DFT results

Formula	Symmetry	Method	Result
Y3Ir2Pd	P4/mmm	r2SCAN	principal EFG component V_zz at the Pd site -1.09 ×10²¹ V/m²; EFG asymmetry parameter η at the Pd site 0.00; absolute value of eQV_zz/h at the palladium nucleus 17.4 MHz; highest-frequency Pd NQR line 5.21 MHz
intermetallic RuIrPdPt	P4mm	r2SCAN	Bader volume averaged over Ru sites 12.6 Å3; Bader volume averaged over Ir sites 15.0 Å3; Bader volume averaged over Pd sites 14.1 Å3; Bader volume averaged over Pt sites 16.1 Å3
C1 Gd1 P1 Ru2	Cmcm	r2SCAN	d_NN(Ru–C) 1.86 angstrom; d_NN(Ru–P) 2.43 angstrom; d_NN(Gd–C) 2.64 angstrom
intermetallic ZrCu9In2	R-3m	r2SCAN	shortest Cu–Cu distance 2.44 angstrom; d_NN(Cu–In) 2.80 angstrom; d_NN(Zr–Cu) 2.84 angstrom
Y2Cu2O5	Pnma	r2SCAN	m_e* 6.20 m_e
rubidium yttrium scandium oxide (Rb3Y2ScO6)	C2/m	r2SCAN	hole eff. mass (6° from a) 2.0 m_e; hole effective mass along b 2.4 m_e; valence-band hole effective mass at an angle of 6° to the reciprocal axis c* 2.9 m_e
Rh3IrZn2	P4/mmm	r2SCAN	principal EFG component V_zz at the Zn site -1.52 ×10²¹ V/m²; EFG asymmetry parameter η at the Zn site 0.00; absolute value of eQV_zz/h at the zinc nucleus 4.50 MHz; highest-frequency Zn NQR line 1.35 MHz
intermetallic Ta5NbIr2	P-4m2	r2SCAN	intraband plasma frequency 3.86 eV; √⟨v_F²⟩ 5.49 ×10⁵ m/s; figure of merit ρ_0λ 18.5 ×10⁻¹⁶ Ω m²